DFT results

At the HSE06 hybrid DFT level, Al1 As5 Ga1 In4 P1 in Cm (remark: doubtful: it includes the strain energy of another functional's geometry) shows a ΔH_mix relative to In4Ga2PAs5 (Cm) and In4Al2PAs5 (Cm) of 0.335 meV per atom.